LiBeAlN₂ (space group P2₁/c) | r²SCAN | volume 9 Å³ per atom
NiMnTc₂O₆ (space group R3̄) | r2SCAN+rVV10 | calculated band gap 0.9 eV
LaNiPO (space group P4/nmm) | r2SCAN+rVV10 | net magnetic moment 0.0 μB per atom
Y₂MnS₄ (space group Fd3̄m) | r²SCAN | formation energy -2.0 eV per atom
ZnWO4 (space group F-43m) | HSE | calculated band gap 6.7 eV
MgMn2Te3 (space group P4/nmm) | r2SCAN+rVV10 | net magnetic moment 0.0 μB per atom
Cs₂TcBr₆ (space group Fm3̄m) | HSE | calculated band gap 2.7 eV
ScVAs₂Te₂ (space group Imm2) | r²SCAN | volume 22 Å³ per atom
RbReCl₄ (space group Cmcm) | HSE | calculated band gap 1.6 eV
Th₃PaO₈ (space group Cmmm) | r²SCAN | density 10.09 g/cm³ | energy above competing phases 11 meV/atom | cohesive energy 8.00 eV/atom
NdZn₂Si₂ (space group I4/mmm) | r²SCAN (remark: 4f moments left out) | net magnetic moment 0.0 μB per atom
Ba₂FePtO₆ (space group R3̄m) | r²SCAN | net magnetic moment 0.0 μB per atom
Ti6ZnGe (space group Fm-3m) | r²SCAN | volume 16 Å³ per atom
Li₂Tl(CN)₃ (space group Cm) | r²SCAN | volume 18 Å³ per atom
Cu₂TiF₆ (space group P3̄1m) | r2SCAN+U | density 4.53 g/cm³ | energy above competing phases 113 meV/atom
CuCl (space group I4₁/a) | HSE | calculated band gap 3.2 eV [measured: CuCl (γ): band gap = 3.4 eV (direct)]